Calculated properties

Sr2CoOsO6 (space group P-1) by r2SCAN+U -> mass per unit volume 7.03 g/cc, energy above the lowest-energy combination of other phases -42 meV/atom, N(EF) 0.15 per eV per atom
ThRe3C2 (space group P6/mmm) by r2SCAN -> formation energy per atom 0.17 eV/atom
CeMn2 (space group Fd-3m) by r2SCAN -> formation energy per atom 0.01 eV/atom
Ni2Hf3Ta2O13 (space group Pmm2) by PBE -> mass per unit volume 7.13 g/cc, energy above the lowest-energy combination of other phases 88 meV/atom, cohesive energy 6.91 eV/atom, N(EF) 0.16 per eV per atom
FeCO3 (space group C2/c) by r2SCAN+U -> formation energy per atom -1.61 eV/atom [experimental value: FeCO3 (R-3c): formation enthalpy -1.535 eV/atom (298 K)]
PtB (space group P63/mmc) by PBE -> mass per unit volume 15.33 g/cc, energy above the lowest-energy combination of other phases 258 meV/atom, cohesive energy 5.83 eV/atom, N(EF) 0.47 per eV per atom [experimental value: density 17.25 g/cm³ (hexagonal, theoretical density from lattice)]
K3Au3SbAs (space group R3m) by r2SCAN+rVV10 -> O2 mass uptake (step 1) 2.0 %
Pb2SnF6 (space group P2_1) by PBEsol -> mean atomic volume 16.9 A^3/atom
LiSnF3 (space group R3m) by HSE06+D3 -> computed energy gap 4.84 eV
Cs2SbBrCl4 (space group I4mm) by r2SCAN+rVV10 -> mean atomic volume 35.0 A^3/atom
FeVO3 (space group R-3) by HSE06 -> bandgap calculated with the HSE06 hybrid functional 1.37 eV
Pr2MgReO6 (space group P2_1/c) by r2SCAN -> formation energy per atom -2.92 eV/atom
scacchite (MnCl2) by r2SCAN+rVV10 -> maximum on-site magnetic moment 4.43 Bohr magnetons, saturation magnetic polarisation Js 0.00 T, energy by which FM order is favored over the best competing order -4 meV per magnetic atom
BaAuSn3 (space group I4mm) by r2SCAN -> mass per unit volume 8.02 g/cc, energy above the lowest-energy combination of other phases -18 meV/atom, cohesive energy 3.61 eV/atom, N(EF) 0.23 per eV per atom
PbBiO(AsO4) (space group C2/m) by HSE06 -> computed energy gap 3.75 eV
IrSeBr (space group C2/m), start: r²SCAN by G0W0@r2SCAN -> lowest direct r2SCAN+G0W0 bandgap 1.66 eV, ΔEg (direct minus fundamental, G0W0 from r²SCAN) 0.02 eV